DFT results

Experiment gives unstrained Co0.25Ni0.75 (alloy, Fm-3m) a saturation moment per atom of 0.89 μB.
Task: estimate the WC result for CoNi3 [R-3m] (-1% uniaxial strain along [0001]).
Answer: net magnetic moment μ 0.85 μB/atom